Simulation summary

transition-state theory on rev-vdW-DF2//r²SCAN+rVV10 gives the reaction WOCl4 → WOCl3* + Cl* at a full inhibitor layer of (dimethylamino)trimethylsilane (bound by SiMe3(NMe2) → SiC5H14N* + ½ H2; 2.0 per nm²), less one molecule per cell, on W(110) (clean surface) (in-plane cell area 1.48 nm², pressure of the gas 10 Pa) (remark: not checked against measurements; an upper limit; with estimated vibrations) a log10 of the fraction of impinging molecules that react at 400 °C of 0.0.
transition-state theory on optB88-vdW//r²SCAN+rVV10 predicts that the reaction [C4H9S]* + AlH3(NMe3) → H* + [C4H9S]AlH2(NMe3)* (AlH3(NMe3) = trihydrido(trimethylamine)aluminium) at a full inhibitor layer of butanethiol (bound by BuSH → C4H9S* + ½ H2; 5.7 per nm²), less one molecule per cell, on Ru(0001) (clean surface) (in-plane cell area 1.57 nm², pressure of the gas 10 Pa) (remark: not checked against measurements; a higher saddle may lie on the way; an upper limit; with estimated vibrations) has a log10 of the fraction of impinging molecules that react at 250 °C of 0.0.
transition-state theory on r²SCAN+rVV10 predicts that the reaction [C4H9O3P]H* + MoCl5 → [C4H9O3P]MoCl4* + HCl at a full inhibitor layer of butylphosphonic acid (bound by BuPO3H2 → PC4H10O3* + ½ H2; 5.4 per nm²), less one molecule per cell, on Co(0001) (clean surface) (in-plane cell area 1.47 nm², pressure of the gas 10 Pa) (remark: not checked against measurements; an upper limit; each molecule is taken to wait as the bound ion; from a constrained structure, not a true saddle; the top may be a constrained point on the way into the layer; with estimated vibrations) has a log10 of the fraction of impinging molecules that react at 400 °C of -2.2.
transition-state theory on rev-vdW-DF2//r²SCAN+rVV10 predicts that the reaction [C4H9S]* + Hf(NMe2)4 → NMe2* + [C4H9S]Hf(NMe2)3 (Hf(NMe2)4 = tetrakis(dimethylamido)hafnium) at a full inhibitor layer of butanethiol (bound by BuSH → C4H9S* + H*; 4.4 per nm²), less one molecule per cell, on bare NiSi(010), in the setting Pnma, whose b is the shortest axis (1.13 nm² cell, gas at 10 Pa) (remark: not checked against measurements; from a constrained structure, not a true saddle; the reference layer relaxed to a lower form; the slab has a lower form; with estimated vibrations) has a log10 of the fraction of impinging molecules that react at 250 °C of -28.5.
transition-state theory on optB88-vdW//r²SCAN+rVV10 predicts that the reaction O-H* + Cu(hfac)2 → O-Cu(hfac)* + Hhfac (Cu(hfac)2 = bis(hexafluoroacetylacetonato)copper) at a full inhibitor layer of (dimethylamino)trimethylsilane (bound by SiMe3(NMe2) + H* → SiC3H9* + C2H7N; 0.7 per nm²) on methylated amorphous SiO2 (a model of SiOCH), with 2.8 Si-CH3 and 1.4 OH per nm² (1.45 nm² cell, gas at 10 Pa) (remark: not checked against measurements; no saddle was found; one patch of a glass that a learned potential made; the products lie above the transition state; the slab may have a lower form; with estimated vibrations) has a log10 of the fraction of impinging molecules that react at 250 °C of -10.1.
transition-state theory on r²SCAN+rVV10 predicts that the reaction [C6H5O3P]H* + Ru(EtCp)2 → [C6H5O3P]Ru(EtCp)* + EtCpH (Ru(EtCp)2 = bis(ethylcyclopentadienyl)ruthenium) at a full inhibitor layer of phenylphosphonic acid (bound by PhPO3H2 → PC6H6O3* + ½ H2; 4.5 per nm²), less one molecule per cell, on bare (100) face of TiN (in-plane cell area 1.78 nm², pressure of the gas 10 Pa) (remark: not checked against measurements; a higher saddle may lie on the way; no saddle was found; the products lie above the transition state; with estimated vibrations) has a log10 of the fraction of impinging molecules that react at 250 °C of -24.7.
transition-state theory on rev-vdW-DF2//r²SCAN+rVV10 gives the reaction Ru(EtCp)2 → C14H17Ru* + H* (by C-H scission; Ru(EtCp)2 = bis(ethylcyclopentadienyl)ruthenium) at a full inhibitor layer of butanethiol (bound by BuSH → C4H9S* + ½ H2; 5.9 per nm²), less one molecule per cell, on Cu(100) (clean surface) (in-plane cell area 1.01 nm², pressure of the gas 10 Pa) (remark: not checked against measurements; a higher saddle may lie on the way; the reference layer relaxed to a lower form; with estimated vibrations) a log10 of the fraction of impinging molecules that react at 250 °C of -22.3.
transition-state theory on rev-vdW-DF2//r²SCAN+rVV10 predicts that the reaction AlCl3 → AlCl2* + Cl* at a full inhibitor layer of (dimethylamino)trimethylsilane (bound by SiMe3(NMe2) → SiC5H14N* + ½ H2; 2.0 per nm²) on bare Mo(110) (1.54 nm² cell, gas at 10 Pa) (remark: not checked against measurements; a higher saddle may lie on the way; the inhibitors move aside, over an unknown barrier; with estimated vibrations) has a log10 of the fraction of impinging molecules that react at 250 °C of 0.0.
transition-state theory on optB88-vdW//r²SCAN+rVV10 gives the reaction Ru(PhEt)(Et-chd) → Ru(PhEt)* + Et-chd (Ru(PhEt)(Et-chd) = (1-ethyl-1,4-cyclohexadiene)(ethylbenzene)ruthenium) on a-Al2O3 with a surface OH coverage of 7.2 per nm² (in-plane cell area 1.11 nm², pressure of the gas 10 Pa) (remark: r2SCAN+rVV10 missed its lab check on sticking probabilities; a lower path may exist; an upper limit; from a constrained structure, not a true saddle; one patch of a glass that a learned potential made; the slab has a lower form; with estimated vibrations) a log10 of the fraction of impinging molecules that react at 250 °C of -17.3.
transition-state theory on r²SCAN+rVV10 predicts that the reaction O-H* + Hf(NMe2)4 → O-Hf(NMe2)3* + HNMe2 (Hf(NMe2)4 = tetrakis(dimethylamido)hafnium) at a full inhibitor layer of bis(dimethylamino)dimethylsilane (bound by SiMe2(NMe2)2 + H* → SiC4H12N* + C2H7N; 1.9 per nm²), less one molecule per cell, on disordered RuO2 layer on Ru(0001), with 3.8 OH per nm² (a model of ruthenium's native oxide) (1.57 nm² cell, gas at 10 Pa) (remark: not checked against measurements; from a constrained structure, not a true saddle; its electronic state is in doubt; one patch of a glass that a learned potential made; the products lie above the transition state; with estimated vibrations) has a log10 of the fraction of impinging molecules that react at 250 °C of 0.0.
transition-state theory on r²SCAN+rVV10 gives the reaction Ru(PhEt)(Et-chd) → Ru(PhEt)* + Et-chd (Ru(PhEt)(Et-chd) = (1-ethyl-1,4-cyclohexadiene)(ethylbenzene)ruthenium) on amorphous WO3 with 4.1 OH per nm² (a model of tungsten's native oxide) (1.46 nm² cell, gas at 10 Pa) (remark: this method missed its lab check on sticking probabilities; a lower path may exist; an upper limit; from a constrained structure, not a true saddle; one patch of a glass that a learned potential made; with estimated vibrations) a log10 of the fraction of impinging molecules that react at 250 °C of -5.0.
transition-state theory on rev-vdW-DF2//r²SCAN+rVV10 gives the reaction [C5H7O2]* + Ru(cymene)(chd) → [C5H7O2]Ru(cymene)* + chd (Ru(cymene)(chd) = (1,3-cyclohexadiene)(p-cymene)ruthenium) at a full inhibitor layer of acetylacetone (enol) (bound by Hacac + NH2* → C5H7O2* + NH3; 3.4 per nm²), less one molecule per cell, on NH2/NH-terminated amorphous Si3N4 (4.3 NH2/nm², 4.3 NH/nm²) (in-plane cell area 1.16 nm², pressure of the gas 10 Pa) (remark: not checked against measurements; from a constrained structure, not a true saddle; its edge-sharing tetrahedra may be unusually reactive; one patch of a glass that a learned potential made; the products lie above the transition state; the slab has a lower form; with estimated vibrations) a log10 of the fraction of impinging molecules that react at 250 °C of -23.2.
transition-state theory on optB88-vdW//r²SCAN+rVV10 gives the reaction C4H9S* + H2 → BuSH + H* at a full inhibitor layer of butanethiol (bound by BuSH + OH* → C4H9S* + H2O; 5.7 per nm²) on wurtzite-type CoO(0001) surface with a bridging OH coverage of 5.7 nm⁻² (model of the native oxide of Co) (in-plane cell area 1.40 nm², pressure of the gas 10 Pa) (remark: r2SCAN+rVV10 missed its lab check on layers' densities and losses; a higher saddle may lie on the way; an unconfirmed saddle; the reference surface relaxed to a lower form; the surface rearranged as it relaxed; this method nearly closes the oxide's gap) a log10 of the fraction of impinging molecules that react at 250 °C of -14.1.
transition-state theory on r²SCAN+rVV10 predicts that the reaction O-H* + Hf(NMe2)4 → O-Hf(NMe2)3* + HNMe2 (Hf(NMe2)4 = tetrakis(dimethylamido)hafnium) on Si0.5Ge0.5(100) whose mixed Si-Ge dimers bear OH on Si and H on Ge, on alternating sides of the row (in-plane cell area 1.22 nm², pressure of the gas 10 Pa) (remark: this method missed its lab check on sticking probabilities; an upper limit; no saddle was found; one random arrangement of the alloy) has a log10 of the fraction of impinging molecules that react at 250 °C of 0.0.
transition-state theory on rev-vdW-DF2//r²SCAN+rVV10 gives the reaction [C4H9S]* + MoO2Cl2 → Cl* + [C4H9S]MoO2Cl at a full inhibitor layer of butanethiol (bound by BuSH → C4H9S* + ½ H2; 6.5 per nm²), less one molecule per cell, on bare (110) face of NiAl (in-plane cell area 0.92 nm², pressure of the gas 10 Pa) (remark: not checked against measurements; from a constrained structure, not a true saddle; the products lie above the transition state; the reference layer relaxed to a lower form; the top may be a constrained point on the way into the layer; with estimated vibrations) a log10 of the fraction of impinging molecules that react at 400 °C of -2.6.
transition-state theory on HSE06-D3(BJ)//r²SCAN+rVV10 predicts that the reaction O-[C4H12NSi]* + HfCp(OMe)3 → O-Hf(C5H5)(OMe)2* + [C4H12NSi]OMe (HfCp(OMe)3 = (cyclopentadienyl)trimethoxohafnium) at a full inhibitor layer of bis(dimethylamino)dimethylsilane (bound by SiMe2(NMe2)2 + H* → SiC4H12N* + C2H7N; 1.7 per nm²) on amorphous HfO2 with 6.7 OH per nm² (1.19 nm² cell, gas at 10 Pa) (remark: not checked against measurements; a higher saddle may lie on the way; no saddle was found; one patch of a glass that a learned potential made; the products lie above the transition state; with estimated vibrations) has a log10 of the fraction of impinging molecules that react at 250 °C of -10.2.
transition-state theory on HSE06-D3(BJ)//r²SCAN+rVV10 predicts that the reaction Ru(PhEt)(Et-chd) → Ru(PhEt)* + Et-chd (with further changes of bonds; Ru(PhEt)(Et-chd) = (1-ethyl-1,4-cyclohexadiene)(ethylbenzene)ruthenium) on 4H-SiC(0001), with one OH on each top Si atom (0.98 nm² cell, gas at 10 Pa) (remark: r2SCAN+rVV10 missed its lab check on sticking probabilities; a lower path may exist; from a constrained structure, not a true saddle; on the hexagonally stacked one of this polytype's two terraces; with estimated vibrations) has a log10 of the fraction of impinging molecules that react at 250 °C of -23.2.
transition-state theory on r²SCAN+rVV10 predicts that the reaction MoF6 → MoF4* + F* + F* on Ta(110) (clean surface) (in-plane cell area 1.23 nm², pressure of the gas 10 Pa) (remark: this method missed its lab check on sticking probabilities; an upper limit; no saddle was found) has a log10 of the fraction of impinging molecules that react at 250 °C of 0.0.
transition-state theory on optB88-vdW//r²SCAN+rVV10 gives the reaction [C6H6N]* + MoCl5 → Cl* + [C6H6N]MoCl4 at a full inhibitor layer of aniline (bound by aniline + OH* → C6H6N* + H2O; 3.3 per nm²) on (0001)-oriented hexagonal La2O3 with a hydroxyl-terminated surface carrying 10.0 OH sites per nm² (in-plane cell area 1.20 nm², pressure of the gas 10 Pa) (remark: not checked against measurements; from a constrained structure, not a true saddle; the constraint may raise the top; the slab has a lower form; the surface has many forms, and lower ones may exist; with estimated vibrations) a log10 of the fraction of impinging molecules that react at 400 °C of -0.9.